DFT results

Co3NiAl4 intermetallic in Im-3m, Mn incorporated on the Ni sublattice, site fraction 1/4 by optB88-vdW -> density of states within about 0.4 eV of the Fermi level 0.568 states/eV per atom, spin polarisation near the Fermi level 8.32 %, net spin moment of the cell 1.455 μB, largest spin moment on one atom 0.172 μB
TiNb4CN4 in C2/m by DFT-PBE -> density of states within about 0.4 eV of the Fermi level 0.420 states/eV per atom
L12 TiPd3, Zr incorporated on the Ti sublattice, site fraction 1/8 by DFT-PBEsol -> density of states within about 0.4 eV of the Fermi level 0.345 states/eV per atom
Mo3VS7Se in P3m1 by DFT (LDA) -> density of states within about 0.4 eV of the Fermi level 0.235 states/eV per atom, spin polarisation near the Fermi level -0.56 %, largest spin moment on one atom 0.089 μB
Sc3SnC (scandium tin carbide) in Pm-3m, neutral Sn vacancy, 35 atoms/cell by LAK -> density of states within about 0.4 eV of the Fermi level 0.551 states/eV per atom
α-NiS in P63/mmc, (11-20)-oriented surface, t_film = 3.4 Å by DFT-PBE -> density of states within about 0.4 eV of the Fermi level 1.095 states/eV per atom
Rh2Al5 intermetallic in P63/mmc by DFT-PBEsol -> density of states within about 0.4 eV of the Fermi level 0.173 states/eV per atom
NbWS3Se in P1, Br incorporated on the Se sublattice (next to 2 Nb and 1 W), site fraction 1/4 by rVV10 -> density of states within about 0.4 eV of the Fermi level 0.424 states/eV per atom
Zr4TiN5 in R-3m, S substituting for N (site 2 of 3), 6.67% S by DFT-r2SCAN -> density of states within about 0.4 eV of the Fermi level 0.361 states/eV per atom
TaSi2 in P3112, Hf substituting for Ta, 1 in 9 by DFT-PBE -> density of states within about 0.4 eV of the Fermi level 0.279 states/eV per atom
GePb2 in I-4m2, neutral Ge antisite on the Pb site (next to 2 Ge and 2 Pb), 30 atoms/cell by DFT-PBEsol -> density of states within about 0.4 eV of the Fermi level 0.285 states/eV per atom
ordered Hf0.25Ti0.75Si2 in C222, Ge incorporated on the Si sublattice (site 1 of 3), site fraction 1/16 by DFT-PBE -> density of states within about 0.4 eV of the Fermi level 0.339 states/eV per atom